| Crystal | Symmetry | Theory | Result |
|---|---|---|---|
| cubic Pt3AgB | Pm-3m | a learned potential, which relaxed it where DFT didn't | equilibrium volume predicted by a machine-learned interatomic potential 14.27 Å^3/atom; formation energy after relaxation with a machine-learned potential only -0.042 eV per atom; energy above the convex hull after relaxation with a machine-learned potential alone 136 meV per atom |
| hexagonal SrHgOS | P63mc | hybrid DFT (HSE06) | net magnetic moment μ 0.00 Bohr magnetons per atom |